Compound; Case; Theory; Remark; Optical permittivity perpendicular to c; Optical permittivity along c
hexagonal wurtzite ZnO having Na on 8.33% of its cation sites and compensating vacancies on 4.17% of its O sites; fully relaxed, single Zn₄₄Na₄O₄₆ SQS; HSE06 hybrid DFT; the same calculation in r2SCAN+rVV10 missed its lab check; 3.58; 3.64